Simulation summary

Task: estimate the DFT-PBE result for ordered K0.5Na0.5Pt2Se1.5S1.5 (space group Cm, monoclinic).
Answer: mean nearest-neighbour (NN) distance of potassium for a coordination number of 6 3.322 Å and mean nearest-neighbour (NN) distance of sodium for a coordination number of 6 3.299 Å

Task: estimate the DFT-PBEsol result for KRb5F6 (space group C2/m).
Answer: mean nearest-neighbour (NN) distance of potassium for a coordination number of 6 2.714 Å and mean nearest-neighbour (NN) distance of rubidium for a coordination number of 6 2.795 Å